Computed values

W-for-Ti substitution at one site 4.2 Å below the TiN(100) surface was studied in rev-vdW-DF2, where its d$_{min}$(W–Ti) equals 2.91 angstrom.